- MgCl2(10-14) facet, ligand transfer Cl* + H(Me2amd) → Me2amd* + HCl (Me2amd = N,N'-dimethylacetamidinate), which hands Me2amd to a top Mg atom (originally bonded to 5 Cl), 1.56 nm^2 surface supercell: rev-vdW-DF2//r2SCAN+rVV10 (remark: r2SCAN+rVV10 missed its lab check on barriers; a lower path may exist; the saddle may be that of another motion) activation barrier relative to the adsorbed state 2.04 eV, E_TS − E_separated reactants 0.69 eV, energy barrier of the back reaction from the adsorbed products 0.25 eV
- all-amorphous Al2O3-on-In3GaZn2O8 stack, Ga atom (bonded to 4 O at 1.81 to 1.90 Å; 0.4 Å into the amorphous In3GaZn2O8 from the interface) in a stack: r2SCAN ΔSCF on HSE06 geometries (remark: atoms' shifts narrowly missed their lab check; one small model of the interface) Ga 2p XPS peak shift towards higher binding energy from the average position inside the amorphous In3GaZn2O8 -0.04 eV
- bare α-Al2O3(0001), reaction Al* + 3 HCl(g) + 2 pyridine(g) → Al vacancy holding 3 H + AlCl3(py)2(g) (py = pyridine) at a top Al atom (originally bonded to 3 O), 1.37 nm² cell: HSE06-D3(BJ)//r2SCAN+rVV10 (remark: not checked against measurements) ΔE_overall per atom removed -3.72 eV
- the reaction TiCl2* + H* → TiCl* + HCl* on Si-terminated TiSi(210) (axes b < c < a): r2SCAN+rVV10//rev-vdW-DF2 (remark: this method puts whole depositions too far uphill) ΔE_rxn (species adsorbed separately) 2.29 eV
- a single Ta adatom on 4H-SiC(0001), with one H on each top Si atom, including any reaction with the surface: r2SCAN+rVV10 (remark: this method missed its lab check; it reacts with the surface, and a lower structure may well be missing) −E_ads, relative to the free atom (positive for stable adsorption) 3.75 eV
- gas-phase reaction InH2(NEt2) → InH3 + EtN=CHMe: ωB97M-V//PBE0-D3(BJ) (remark: not checked against measurements) single-step barrier height in enthalpy at 298 K 121.9 kJ/mol, single-step Gibbs free energy barrier at 298 K and 1 bar 125 kJ/mol, single-step Gibbs free energy barrier at 500 K and 1 bar 127 kJ/mol, single-step Gibbs free energy barrier at 700 K and 1 bar 128 kJ/mol
- InGaZnO4 (amorphous, quench rate = 3 K/ps), In atom (bonded to 6 O at 2.08 to 2.33 Å), defect-free, melt-quenched sample 3: r2SCAN with semicore states (remark: such values missed their lab check, which had only other elements; a learned potential made the glass) C_Q(¹¹⁵In) 176 MHz
- SiO2 on Si(001) under 1.5% biaxial tension, Si dangling bond (backed by three Si, a centre of the Pb family) (charge 0; spin moment 1 μB; 0.9 Å into the Si from the interface; nearest its centre are Si at 0.0 Å, Si at 2.3 Å and Si at 2.3 Å) in a stack: PBEsol on HSE06 geometries (remark: atoms' shifts narrowly missed their lab check; one small model of the interface) defect-induced initial-state Si 2p core-level shift for one atom 0.0 Å from the defect center 0.13 eV, defect-induced ΔE_B(Si 2p) (initial state, averaged over 2 atoms 2.3 Å from the defect center) 0.03 eV, defect-induced initial-state Si 2p core-level shift for one atom 2.4 Å from the defect center 0.01 eV, defect-induced initial-state O 1s core-level shift for one atom 3.1 Å from the defect center -0.01 eV, defect-induced initial-state O 1s core-level shift for one atom 3.5 Å from the defect center 0.01 eV, defect-induced initial-state Si 2p core-level shift for one atom 3.7 Å from the defect center -0.01 eV
- amorphous Si3N4, one He atom, at one cell's lowest site, centred 2.38 Å from the nearest atom of the undisturbed glass, closest contact He to N 2.43 Å: r2SCAN+rVV10 (remark: not checked against measurements; a learned potential made the glass) E(host + dissolved gas) − E(host) − E(free gas) 0.28 eV, zero-point energy correction to the solution energy 0.06 eV
- clean Co(0001), surface Co atom (bonded to 9 Co, and to Cl and Mo of the adsorbate; 0.1 Å above the adsorbate-free surface's top heavy atom) beside the adsorbed product of the step MoCl4* → MoCl3* + Cl* (earlier: MoCl5 dissociates at its bond to Cl), adsorbed at an areal density of 1.19/nm²: PBEsol ΔSCF on r2SCAN+rVV10 geometries (remark: its lab check passed, but had no case like this; its calibration, in a metal, may not carry over; the product may have lower forms; about the mean of a spin-split line) Fermi-referenced Co 2p3/2 XPS binding energy calibrated to a single measured peak 778.16 eV
- gaseous GeMeF3, name: trifluoro(methyl)germane: PBE0-D3(BJ)//ωB97X-D3(BJ) (remark: not checked against measurements) vertical ionization energy 12.85 eV, adiabatic ionisation energy 11.83 eV, AEA 0.45 eV, vertical detachment energy (VDE) of the anion 2.71 eV
- interstitial O in amorphous In-Ga oxide (In:Ga = 3:1), at a site where it rests at charge 0 as a peroxide ion, with O bonded to In at 2.20 Å, In at 2.24 Å, and O bonded to Ga at 1.89 Å, In at 2.14 Å: HSE06 (relaxed in HSE06) (remark: a learned potential made the glass; not checked against measurements, and a related check on crystals missed; the RPA puts such levels lower in energy; one site in one model) charge-state transition level (0/2-) under the CBM 0.60 eV